{"compound": "Na2CaPbBr6", "space_group": "R3", "method": "PET-OMAD-S (machine-learned potential)", "elastic constant C44 [GPa]": 9.15, "Poisson's ratio (Hill average)": 0.344, "longitudinal speed of sound in a polycrystal [km/s]": 2.735, "transverse speed of sound in a polycrystal [km/s]": 1.332, "elastic Debye temperature [K]": 140.8}
{"compound": "Be2Cd3Se5", "space_group": "R3m", "method": "MACE-MPA-0 (machine-learned potential)", "elastic constant C44 [GPa]": 12.62, "Poisson's ratio (Hill average)": 0.353, "longitudinal speed of sound in a polycrystal [km/s]": 3.859, "transverse speed of sound in a polycrystal [km/s]": 1.841, "elastic Debye temperature [K]": 212.1}
{"compound": "ScHf4Cu", "space_group": "P4/mmm", "method": "PET-MAD-S 1.6 (machine-learned potential)", "elastic constant C44 [GPa]": 59.93, "Poisson's ratio (Hill average)": 0.300, "longitudinal speed of sound in a polycrystal [km/s]": 3.452, "transverse speed of sound in a polycrystal [km/s]": 1.844, "elastic Debye temperature [K]": 222.7}
{"compound": "RbAgSi2", "space_group": "P4/mmm", "method": "AM05", "elastic constant C44 [GPa]": -0.48}
{"compound": "Co2FePb", "space_group": "Fm-3m", "method": "DFT-HSE06", "elastic constant C44 [GPa]": 66.11, "largest spin moment on one atom [μB]": 3.367, "Poisson's ratio (Hill average)": 0.248, "longitudinal speed of sound in a polycrystal [km/s]": 3.907, "transverse speed of sound in a polycrystal [km/s]": 2.260, "elastic Debye temperature [K]": 306.9}
{"compound": "PdIr7Si4", "space_group": "I-42m", "method": "PET-OMat-S (machine-learned potential)", "elastic constant C44 [GPa]": 29.33, "Poisson's ratio (Hill average)": 0.392, "longitudinal speed of sound in a polycrystal [km/s]": 4.663, "transverse speed of sound in a polycrystal [km/s]": 1.964, "elastic Debye temperature [K]": 267.5}
{"compound": "Na2LiAlI4", "space_group": "I4/mmm", "method": "PET-OMat-S (machine-learned potential)", "elastic constant C44 [GPa]": 6.70, "Poisson's ratio (Hill average)": 0.265, "longitudinal speed of sound in a polycrystal [km/s]": 2.704, "transverse speed of sound in a polycrystal [km/s]": 1.529, "elastic Debye temperature [K]": 156.9}
{"compound": "Sn3Si4C3", "space_group": "R3m", "method": "PET-OMat-S (machine-learned potential)", "elastic constant C44 [GPa]": 39.96, "Poisson's ratio (Hill average)": 0.281}